Computed values

Formula & System & Theory & Remark & Result \\
\hline
a regular Al-O bond near the interface of amorphous Al2O3 on amorphous InGaZn4O7 & 2.9 Å into the amorphous Al2O3 from interface 1, total charge 0, reaction: Al-O + H2O → Al-OH + H-O & r2SCAN+rVV10 + transition-state theory with a kT/h prefactor & one path at one site in one model; the bonds that change differ from those named; more than one step, with one saddle converged; not checked against measurements & log10 of the zero-point-energy-corrected forward reaction frequency in Hz (s⁻¹) at 125 °C -2.4; log10 of the zero-point-energy-corrected forward reaction frequency in Hz (s⁻¹) at 400 °C 4.1; log10(k$_{rev}$/s⁻¹) with zero-point energy correction at 125 °C 3.0; log10(k$_{rev}$/s⁻¹) with zero-point energy correction at 400 °C 7.3 \\
amorphous SiO$_{2}$ with 4.1 OH per 100 Å² of surface & dicarbonyl(cyclopentadienyl)(ethyl)ruthenium adsorbed on a full inhibitor layer of (dimethylamino)trimethylsilane (bound by SiMe3(NMe2) + H* → SiC3H9* + C2H7N; 2.8 per nm²), 1.45 nm² periodic slab model & transition-state theory on ωB97M-V//r2SCAN+rVV10 & not checked against measurements; one patch of a glass that a learned potential made; the slab has a lower form; with estimated vibrations & log10 k$_{des}$ (k$_{des}$ in s⁻¹) for desorption of the intact molecule at 150 °C 10.8; log10 k$_{des}$ (k$_{des}$ in s⁻¹) for desorption of the intact molecule at 250 °C 12.2; log10 k$_{des}$ (k$_{des}$ in s⁻¹) for desorption of the intact molecule at 350 °C 13.1 \\